First-principles data

According to r²SCAN, v<sub>Pt</sub><sup>0</sup> in NbPtRu<sub>2</sub> (space group P4/mmm, #123) (32-atom cell, μ<sub>i</sub> = μ<sub>i</sub>(pure element)) has a formation energy of 3.92 eV.

At the PBEsol level, v<sub>Ag</sub><sup>0</sup> (site 4 of 7) in Ag<sub>14</sub>PdPt (space group Amm2, #38) (32-atom cell, μ<sub>i</sub> = μ<sub>i</sub>(pure element)) shows a formation energy of 0.89 eV.

At the r²SCAN level, the (101) face of Ga<sub>6</sub>Sr (space group P4/nbm, #125) (4.8 Å thin film) shows a N(E) within ~0.2 eV of E<sub>F</sub> of 0.512 states/eV per atom.

At the PBEsol level, Ag<sub>3</sub>MoS<sub>4</sub> (space group Fmm2, #42) shows a N(E) within ~0.4 eV of E<sub>F</sub> of 0.409 states/eV per atom.